First-principles data

Within r²SCAN+rVV10, from the Fermi surface, Bi2O3F (space group Pn-3m) is found to have an average plasma frequency of 1.88 eV.

Al₄AuSr (space group Cmcm) was studied in r²SCAN, from the Fermi surface, where its average plasma frequency equals 4.77 eV.